Task: estimate the RPBE on r²SCAN geometries result for one impact of a neutral 50 eV Ar atom on Si(111), with one OH on each top Si atom (incident along the normal, on a line that passes 1.68 Å from O 1.7 Å above the top and 1.72 Å from Si at the top, slab at 0 K, at the moment of the greatest force on the projectile) (remark: not checked against measurements; one trajectory, not a mean).
Answer: potential energy U, with U = 0 for the slab at rest and the projectile infinitely far away 27.40 eV

Q: What does r²SCAN+rVV10 give for α-quartz SiO2(10-10) with 7.6 vicinal silanols per nm², after adsorbing 1.5 HF per nm² (1.31 nm² cell)?
A: The vacuum-referenced VBM of the slab's upper half is -8.22 eV and the LUMO energy of the top half of the slab with respect to the vacuum level is -1.54 eV.

Task: estimate the rev-vdW-DF2 with HSE06 band edges result for Nb on Al's site in luzonite Ga3AlAs4 (space group P-43m) (an ordered alloy, with the pure elements as reservoirs) (remark: not checked against measurements).
Answer: defect formation energy E^f for a mid-gap Fermi level 2.51 eV and q minimizing the formation energy E_f(q) at EF = Eg/2 above the VBM 0.00 e

Task: estimate the HSE06 at r²SCAN's lattice result for B on Al's site next to Si on Al's site in wurtzite AlN (space group P63mc) (charge +1, C1 symmetry, local vibrational mode: the 3rd highest of 4, mostly of atoms other than the defect's B and Si, in a phonon gap) (remark: its lab check passed, but had no case like this).
Answer: harmonic frequency 600 cm⁻¹

Task: estimate the RPBE//rev-vdW-DF2 result for atomic Ir adsorbed on Al/Ir-terminated IrAl(110) precovered with 3.9 I per nm² (surface cell area 1.02 nm²) (remark: the same calculation in rev-vdW-DF2 missed its lab check on clean surfaces).
Answer: formation energy referenced to solid Ir 1.34 eV and weakening of adsorption relative to the clean surface (positive if weaker) -0.19 eV

Task: estimate the DD-PBE0 on HSE06 geometries result for vanadium (V, which isn't a vacancy) on Si's site next to interstitial C in 4H-SiC (space group P63mc) (4H polytype, charge 0, spin 1/2, on the quasi-cubic site of Si, about Cs symmetry, nucleus: Si with 4 C at 1.86 to 1.90 Å, 3.11 Å from the atom with the most spin, mean of 2 alike).
Answer: ∫(ρ↑ − ρ↓) dV over the atom's Voronoi cell 0.007 electrons

Q: What does r²SCAN give for Co on Ga's site in β-Ga2O3 (space group C2/m) (on the Ga site with 6 O neighbours at a mean 2.00 Å, net spin 0 μB at charge 0 and 1 μB at charge -1, in a metastable form at charge -1) (remark: the spin is unsure; a lower electronic state was found; such energies were too low in their lab check)?
A: The optical ionization energy (vertical) for electron detrapping from charge -1 is 1.33 eV.

Task: estimate the PBEsol ΔSCF on r²SCAN+rVV10 geometries result for an Al atom (in a molecule with no bond to the surface; bonded to 3 C) of intact adsorbed AlEt3 on Ru(0001), with a full layer of H in fcc hollows (coverage 0.99 per nm²) (remark: not checked against measurements; a charge-transfer final state, so the main line may lie higher).
Answer: core-level Al 2p3/2 binding-energy shift (relative to Al bonded to 3 C in gaseous AlEt3, after adding the adsorbate-free surface's work function) -1.73 eV